We ran scalar-relativistic PBE0 on a single gas-phase pair of neutral Fe and Co atoms (head-on impact, CM-frame energies, lowest electronic state obtained) (remark: not checked against measurements) and found that its distance of closest approach (at 1000 eV) is 0.517 Å and its distance of closest approach (at 3000 eV) is 0.3647 Å.
We ran scalar-relativistic MP2 on an isolated pair of neutral Li and Cr atoms (lowest electronic state found, head-on collision, by centre-of-mass energy) (remark: not checked against measurements) and found that its distance of closest approach (at 10 eV) is 1.160 Å, its distance of closest approach (at 30 eV) is 0.876 Å, its distance of closest approach (at 100 eV) is 0.620 Å, its distance of closest approach (at 300 eV) is 0.4178 Å, its distance of closest approach (at 1000 eV) is 0.2572 Å and its distance of closest approach (at 3000 eV) is 0.1443 Å.
We ran scalar-relativistic MP2 on a single gas-phase pair of neutral V and Cd atoms (head-on impact, CM-frame energies, lowest electronic state obtained) (remark: not checked against measurements) and found that its distance of closest approach (at 1000 eV) is 0.604 Å and its distance of closest approach (at 3000 eV) is 0.4199 Å.
We ran scalar-relativistic PBE0 on an isolated pair of neutral Zr and Pd atoms (lowest electronic state found, head-on collision, by centre-of-mass energy) (remark: not checked against measurements) and found that its distance of closest approach (at 1000 eV) is 0.680 Å and its distance of closest approach (at 3000 eV) is 0.4809 Å.
When a single gas-phase pair of neutral B and N atoms (head-on impact, CM-frame energies, lowest electronic state obtained) is calculated with scalar-relativistic Hartree-Fock (remark: not checked against measurements), the distance of closest approach (at 1 eV) is 1.031 Å, the distance of closest approach (at 3 eV) is 0.982 Å, the distance of closest approach (at 10 eV) is 0.876 Å, the distance of closest approach (at 30 eV) is 0.734 Å, the distance of closest approach (at 100 eV) is 0.526 Å and the distance of closest approach (at 300 eV) is 0.3324 Å.
When a single gas-phase pair of neutral O and Nb atoms (head-on impact, CM-frame energies, lowest electronic state obtained) is calculated with scalar-relativistic PBE0 (remark: not checked against measurements), the distance of closest approach (at 1 eV) is 1.269 Å, the distance of closest approach (at 3 eV) is 1.237 Å, the distance of closest approach (at 10 eV) is 1.153 Å, the distance of closest approach (at 30 eV) is 1.018 Å, the distance of closest approach (at 100 eV) is 0.828 Å and the distance of closest approach (at 300 eV) is 0.643 Å.
We ran scalar-relativistic r2SCAN on a single gas-phase pair of neutral Pd and In atoms (head-on impact, CM-frame energies, lowest electronic state obtained) (remark: not checked against measurements) and found that its distance of closest approach (at 1 eV) is 1.923 Å, its distance of closest approach (at 3 eV) is 1.844 Å, its distance of closest approach (at 10 eV) is 1.682 Å, its distance of closest approach (at 30 eV) is 1.478 Å, its distance of closest approach (at 100 eV) is 1.214 Å and its distance of closest approach (at 300 eV) is 0.957 Å.
We ran scalar-relativistic MP2 on a single gas-phase pair of neutral B and Cs atoms (head-on impact, CM-frame energies, lowest electronic state obtained) (remark: not checked against measurements; the basis may hold a barely bound electron too tightly) and found that its distance of closest approach (at 1000 eV) is 0.416 Å.
When a single gas-phase pair of neutral N and Sb atoms (head-on impact, CM-frame energies, lowest electronic state obtained) is calculated with scalar-relativistic r2SCAN (remark: not checked against measurements), the distance of closest approach (at 1 eV) is 1.478 Å, the distance of closest approach (at 3 eV) is 1.427 Å, the distance of closest approach (at 10 eV) is 1.313 Å, the distance of closest approach (at 30 eV) is 1.146 Å, the distance of closest approach (at 100 eV) is 0.897 Å and the distance of closest approach (at 300 eV) is 0.665 Å.
When a single gas-phase pair of neutral Cd and Hg atoms (head-on impact, CM-frame energies, lowest electronic state obtained) is calculated with scalar-relativistic MP2 (remark: not checked against measurements), the distance of closest approach (at 1 eV) is 2.362 Å, the distance of closest approach (at 3 eV) is 2.116 Å, the distance of closest approach (at 10 eV) is 1.834 Å, the distance of closest approach (at 30 eV) is 1.574 Å, the distance of closest approach (at 100 eV) is 1.283 Å and the distance of closest approach (at 300 eV) is 1.019 Å.
We ran scalar-relativistic LDA on an isolated pair of neutral Ga and Ru atoms (lowest electronic state found, head-on collision, by centre-of-mass energy) (remark: not checked against measurements) and found that its distance of closest approach (at 1 eV) is 1.711 Å, its distance of closest approach (at 3 eV) is 1.649 Å, its distance of closest approach (at 10 eV) is 1.513 Å, its distance of closest approach (at 30 eV) is 1.320 Å, its distance of closest approach (at 100 eV) is 1.071 Å and its distance of closest approach (at 300 eV) is 0.838 Å.
When a single gas-phase pair of neutral Ge and W atoms (head-on impact, CM-frame energies, lowest electronic state obtained) is calculated with scalar-relativistic r2SCAN (remark: not checked against measurements), the distance of closest approach (at 300 eV) is 0.890 Å, the distance of closest approach (at 1000 eV) is 0.664 Å and the distance of closest approach (at 3000 eV) is 0.4896 Å.
When a single gas-phase pair of neutral Lu and W atoms (head-on impact, CM-frame energies, lowest electronic state obtained) is calculated with scalar-relativistic LDA (remark: not checked against measurements), the distance of closest approach (at 300 eV) is 0.966 Å, the distance of closest approach (at 1000 eV) is 0.748 Å and the distance of closest approach (at 3000 eV) is 0.572 Å.
When an isolated pair of neutral Li and Br atoms (lowest electronic state found, head-on collision, by centre-of-mass energy) is calculated with scalar-relativistic PBE0 (remark: not checked against measurements), the distance of closest approach (at 1 eV) is 1.461 Å, the distance of closest approach (at 3 eV) is 1.387 Å, the distance of closest approach (at 10 eV) is 1.219 Å, the distance of closest approach (at 30 eV) is 0.972 Å, the distance of closest approach (at 100 eV) is 0.681 Å and the distance of closest approach (at 300 eV) is 0.4769 Å.
When an isolated pair of neutral Co and Br atoms (lowest electronic state found, head-on collision, by centre-of-mass energy) is calculated with scalar-relativistic CCSD(T) (remark: not checked against measurements), the distance of closest approach (at 1 eV) is 1.691 Å, the distance of closest approach (at 3 eV) is 1.616 Å, the distance of closest approach (at 10 eV) is 1.458 Å, the distance of closest approach (at 30 eV) is 1.253 Å, the distance of closest approach (at 100 eV) is 1.005 Å and the distance of closest approach (at 300 eV) is 0.794 Å.
We ran scalar-relativistic r2SCAN on an isolated pair of neutral He and Tc atoms (lowest electronic state found, head-on collision, by centre-of-mass energy) (remark: not checked against measurements) and found that its distance of closest approach (at 300 eV) is 0.4423 Å, its distance of closest approach (at 1000 eV) is 0.2653 Å and its distance of closest approach (at 3000 eV) is 0.1491 Å.